Simulation summary

Q: What does RPBE + dilute-defect thermodynamics give for TaSi$_2$ (tantalum disilicide) in P6$_2$22, hexagonal (Ta excess of 0.2 at.%) (remark: the same calculation in r2SCAN missed its lab check on diffusion in compounds; a lower path may exist)?
A: The effective activation energy at 300 °C of diffusion by the Ta vacancy, formation plus migration (in the basal plane) is 8.54 eV, the effective activation energy at 300 °C of diffusion by the Si antisite-vacancy pair, formation plus migration (in the basal plane) is 13.56 eV, the effective activation energy at 300 °C of diffusion by the divacancy, formation plus migration (in the basal plane) is 7.16 eV and the effective activation energy at 300 °C of diffusion by the Ta interstitial, formation plus migration (in the basal plane) is 5.52 eV.